## bare Rh(111) surface, ordered monolayer of the alkyne C20H38 (R-C≡CH → RCC* + ½ H2, R = octadecyl), surface density 4.6 molecules per nm², 2 in each cell
r²SCAN+rVV10 on rev-vdW-DF2 geometries results
remark: this kind of calculation missed its lab check; such changes were mostly too negative
work function change upon coating: -1.39 eV

## H diffusion along the coincident-site Mo(110)/TiN(111) heterointerface (N-terminated TiN), 14:13 surface unit cells, twist angle 0.8°, in-plane strain in TiN of 0.2% and -2.7%
DFT-r2SCAN results
remark: this method missed its lab check; an idealized interface
E_a along [1̄11], with any defect formation energy included: 0.71 eV
E_a along [11̄2], with any defect formation energy included: 0.71 eV
minimum activation energy over directions, referenced to bulk diffusion: 0.54 eV
difference between grain-boundary and bulk activation energies plus segregation energy (lowest-barrier direction): -0.21 eV

## monoclinic hafnia (P2₁/c, #14), C_O-Zr_Hf associate, charge -1, spin 1/2, on the O site with 4 Hf at a mean 2.20 Å, about C1 symmetry, nucleus: O with 3 Hf at 2.04 to 2.15 Å, 2.92 Å from the atom with the most spin
PBEsol on HSE06 geometries results
remark: this charge is never the stable one
a_iso(¹⁷O): -6.06 MHz
electron–nuclear dipolar coupling constant T for ¹⁷O (A∥ = A_iso + 2T): -4.22 MHz
nuclear quadrupole coupling constant of ¹⁷O: -0.58 MHz
spin density integrated over the atom's Voronoi cell: 0.028 electrons

## ferroelectric Pca2_1 ZrO₂(001) film sandwiched between W(110) electrodes under short-circuit conditions, 8 cation planes thick, bcc W strained to fit the film, abrupt single-domain model, polarization counted from cubic fluorite, with 1/2 H added for each outermost cation at its top interface, polarized away from the top interface, planes counted from the interface that the polarization points away from
r²SCAN+rVV10 results
remark: not checked against measurements
polar cation–anion off-centring along the film normal in cation layer 2: 0.28 Å
polar cation–anion off-centring along the film normal in cation layer 3: 0.30 Å
polar cation–anion off-centring along the film normal in cation layer 4: 0.30 Å
polar cation–anion off-centring along the film normal in cation layer 5: 0.31 Å
polar cation–anion off-centring along the film normal in cation layer 6: 0.31 Å
polar cation–anion off-centring along the film normal in cation layer 7: 0.31 Å

## first transition state for Si-N bond cleavage in the silicon nitride cluster model SiF₃-NHSiH₃ by H₃PO₄ in water, 1 further explicit water, etchant at 1 mol/L, associative path; at this point: Si-O forms
B3LYP-D4/C-PCM results
internuclear distance of the scissile Si–N bond to the leaving group: 1.692 Å
magnitude of the unstable-mode frequency: 65 cm-1
Si-O distance (forming bond): 2.375 Å
angle between the forming bond and the leaving-group bond: 81 °

## zirconium disulfide (ZrS₂) (P3̄m1, #164), 1T polytype, shear on the (0001) plane along [1̄100], all other stress components relaxed
r²SCAN+rVV10 results
remark: the indices depend on the axes' setting, which may be turned 180° about c from the usual one
small-strain shear modulus: 10 GPa

## W(110) with one threefold-site O atom per two top-layer W atoms (2×1 periodicity), Hf atom (in Cl3Hf; bonded to 3 Cl, and to 2 O and W of the surface) of the adsorbed product of the step HfCl4 → HfCl3* + Cl*, surface coverage 0.88 nm⁻²
r²SCAN on r²SCAN+rVV10 geometries results
remark: the product may have lower forms
Bader effective charge of hafnium in the ground state: 2.33 e
final-state partial charge on Hf from Bader analysis, including the charge of the core hole: 2.17 e
ΔN_Bader of the adsorbate (core-hole state minus ground state, overestimates charge transfer): 1.01

## gaseous SeH(OMe), name: hydrido(methoxo)selenium
binary-encounter-Bethe (BEB) theory on G0W0 levels//ωB97X-D3(BJ) results
remark: this method missed its lab check
σ_max (total electron-impact ionization): 9.38 Å²

## gas-phase reaction Hf(CH3O)(MeCp)2(CH3) + cyclo[NHSiH2NHSiH2] → Hf(NHSiH2NHSiH2(cyclo[C(CH3)CHCHCHCH]))(CH3O)(MeCp)(CH3), second reactant: a molecular model of a silazane ring of two Si; surface modeled: silicon nitride
ωB97X-D3(BJ) results
remark: the new group bends back onto the metal, which a surface may not allow
Hirshfeld partial charge on Hf in the reaction product: 0.64 e
Hirshfeld (stockholder) charge on the silicon atom at the site of reaction in the product: 0.36 e

## S diffusion into the stepped Mo(321) surface, S coverage 1.8 nm⁻², inward, lowest-energy surface site → lowest-energy site at 2.15–4.3 Å depth
RPBE + harmonic transition-state theory on rescaled rev-vdW-DF2 geometries and vibrations results
remark: not checked against measurements; rough, as the saddle is mainly a motion of other atoms; the saddle leads to a state with a displaced host atom
lg(k/s⁻¹) at 200 °C: -57.3
lg(k/s⁻¹) at 300 °C: -45.1
lg(k/s⁻¹) at 400 °C: -36.6

## one antimony atom incorporated on the silicon sublattice of ScSi at 0.4 Å below the scandium-terminated (010) face, b > a > c, Sb off-site after relaxation
r²SCAN+rVV10 on rescaled rev-vdW-DF2 geometries results
remark: the same calculation in rev-vdW-DF2 missed its lab check on pure metals; run without spin, though it may be magnetic
substitutional impurity formation energy (μ_Sb set by gaseous SbH₃ minus 3/2 H₂, μ_Si by bulk solid Si): -1.58 eV

## Si-site B substitution at the coincidence interface joining tetragonal MoSi₂(110) to Si-terminated 3C-SiC(111), solute replacing Si, d = 0.8 Å from the interface plane, solute density 1/0.71 nm⁻², coincidence cell 4:9, twist 0.1°, ε(SiC) = -2%, -2.3%
DFT-r2SCAN results
remark: not checked against measurements; an idealized interface, with no sites tried inside the SiC
E_seg relative to a substitutional site in bulk MoSi₂ (negative if bound): 0.09 eV

## GaN(10-10), with one NH2 on each top Ga and one H on each top N, surface Ga atom (bonded to 3 N, and to N of the adsorbate; 1.8 Å below the adsorbate-free surface's top heavy atom) beside the adsorbed product of the step NH2* + N2H4 → NHNH2* + NH3, coverage 1.01 per nm²
r²SCAN ΔSCF on r²SCAN+rVV10 geometries results
remark: its lab check passed, but had no case like this; the product may have lower forms
ΔBE(Ga 2p3/2) vs. the substrate peak: 0.10 eV
ΔBE_initial(Ga 2p3/2) vs. substrate peak: -0.12 eV
relaxation contribution to the Ga 2p3/2 chemical shift with respect to the substrate peak: 0.22 eV

## gas-phase oxidative addition of CH₃OH to IrCl(CO)₂ to form IrH(CH₃O)Cl(CO)₂
ωB97M-V//ωB97X-D3(BJ) results
remark: this method missed its lab check on transition metals' reaction enthalpies
heat of reaction ΔH at 298 K: -39.2 kJ/mol
Δ_rG(100 °C, 1 bar): 24.1 kJ/mol
Δ_rG(200 °C, 1 bar): 41.0 kJ/mol
Δ_rG(300 °C, 1 bar): 57.7 kJ/mol
Δ_rG(400 °C, 1 bar): 74.1 kJ/mol

## oxygen interstitial defect in a-In-Ga-O, In/Ga = 3/1, average over sites, Fermi energy at the conduction band bottom, with respect to ½O₂
DFT-r2SCAN results
remark: a learned potential made the glass; not checked against measurements, and a related check on crystals missed
E_form, charge state -2: -0.23 eV

## zircon-type hafnium silicate, La_Hf-Y_Hf associate, charge 0, spin 1, about C1 symmetry, nucleus: Y with 8 O at 2.19 to 2.60 Å, part of the defect, 5.77 Å from the atom with the most spin
DFT-HSE06 results
remark: the defect's images may have set the spin's place
spin density integrated over the atom's Voronoi cell: -0.004 electrons
integrated s spin density inside the atomic PAW sphere: -0.002 electrons
p-orbital spin population in the atom's PAW sphere: 0.001 electrons
N_d↑ − N_d↓ in the atom's PAW sphere: -0.006 electrons
f-orbital spin population in the atom's PAW sphere: 0.002 electrons

## tantalum (Ta) (Im3̄m, #229), indium atoms randomly occupying tantalum lattice sites, 12.0 defects per 100 lattice sites, static lattice, directionally averaged
LDA + Kubo-Greenwood on PBEsol geometries results
residual resistivity ρ_0: 73.7 uOhm cm
ρ_res/c (c = defect concentration): 6.1 μΩ cm per % of sites

## the reaction CH3CH2I* → C2H5* + I* on Ru(0001) precovered with 1.3 hfac per nm², 1.59 nm² cell, hfac: hexafluoroacetylacetonate
harmonic transition-state theory on optB88-vdW//rev-vdW-DF2 results
remark: the same calculation in rev-vdW-DF2 missed its lab check on clean surfaces' barriers; further bonds break past the saddle
log10 of the forward rate constant in s⁻¹ at 200 °C: 11.3
log10 of the forward rate constant in s⁻¹ at 300 °C: 11.5
log10 of the forward rate constant in s⁻¹ at 400 °C: 11.7
base-10 logarithm of the per-site reverse rate constant in s⁻¹ at 300 °C and unit coverages: -0.2

## rutile TiO2 (P42/mnm), Ru on Ti's site, charge +1, spin 3/2, about D2h symmetry, nucleus: O with 1 Ru at 1.93 Å and 2 Ti at 2.00 to 2.02 Å, 1.93 Å from the atom with the most spin, mean of 4 alike
r²SCAN on HSE06 geometries results
remark: in a test radical the isotropic part was over 25% off the all-electron value
a_iso(¹⁷O): -6.72 MHz
electron–nuclear dipolar coupling constant T for ¹⁷O (A∥ = A_iso + 2T): 4.67 MHz

## IGZO (InGaZnO₄) (P2/m, #10), Sn_In-Va_Zn associate, with an ordered cation distribution, In sublattice site surrounded by 6 O at 2.19 Å on average, net spin moment 1 μB when the charge is 0 and 0 μB when it is -1
HISS results
remark: one charge is never the lowest (negative U); such values missed their lab check
energy released on relaxing charge state 0 from the equilibrium geometry of charge state -1 to its own: 1.39 eV
mean number of phonons emitted (Huang–Rhys factor) on relaxing in charge state 0 from the charge -1 geometry: 53
effective phonon energy ħΩ in charge state 0, along the 0/-1 configuration coordinate: 23 meV
energy released on relaxing charge state -1 from the equilibrium geometry of charge state 0 to its own: 1.61 eV
mean number of phonons emitted (Huang–Rhys factor) on relaxing in charge state -1 from the charge 0 geometry: 46
effective phonon energy ħΩ in charge state -1, along the 0/-1 configuration coordinate: 32 meV

## amorphous Al₂O₃ with 7.2 OH/nm², band of the O-H stretch of hydrogen-bonded OH bonded to two Al (the higher in wavenumber of 2 such; one mode per cell) at the reacting site before the step O-H* + HfCl4 → O-HfCl3* + HCl, 1.1 nm² supercell
r²SCAN+rVV10 results
remark: such values missed their lab check in r2SCAN+rVV10; one small patch, and a learned potential made the glass; other bonds also changed, which the equation doesn't show
ω_harm: 3563 cm-1
vibrational wavenumber in the harmonic approximation with hydrogen exchanged for deuterium: 2593 cm-1

## amorphous Ga-Zn mixed oxide with a molar Ga-to-Zn ratio of 2:1, O atom (bonded to 3 Ga and 1 Zn; 2.62 Å from the defect) (the higher in coupling of 2 such) at an O vacancy holding two H (charge 0; as two H on metals; the missing O was bonded to 2 Ga and 1 Zn; nearest metals Ga at 1.7 Å, Ga at 1.9 Å, Zn at 2.0 Å, Zn at 3.0 Å and Ga at 3.1 Å)
HSE06 on r²SCAN geometries results
remark: such values missed their lab check; a learned potential made the glass
C_Q (e²qQ/h) of ¹⁷O: 3.50 MHz

## Si0.5Ge0.5(100)-(2×1), with one H on each dimer atom, etch step (*Si)SiH3 → *SiH + SiH2(g) (SiH2 leaving; once the site has reacted with 2 H2), at the Si that starts bonded to H at 1.48, H at 1.48, H at 1.49 and Si at 2.35 Å, whose 1.48 Å bond breaks, whose 2.35 Å bond breaks, 1.22 nm² cell
HSE06-D3(BJ)//r²SCAN+rVV10 with a CCSD(T) cluster correction results
remark: r2SCAN+rVV10 missed its lab check on barriers; one random arrangement of the alloy; the products lie above the transition state; the saddle covers only part of the step
energy barrier: 1.86 eV
effective barrier (largest energy rise from an earlier to a later state along the pathway, including desorption): 2.60 eV

## Zr at the coincidence-site interface formed by joining Mo(110) to Ru(0001), 1.05 nm² of interface per solute atom, supercell with 15:16 surface cells, rotation angle 24.7°, in-plane strains in Ru of 3% and 0.9%
DFT-r2SCAN results
remark: this method missed its lab check; an idealized interface, with no sites tried inside the Ru
Rice-Wang ΔW_sep per solute, solute retained on the cleaved Ru surface (< 0 embrittling): -0.39 eV
areal change in interface separation energy caused by the solute, solute left on the Ru surface: -0.06 J/m²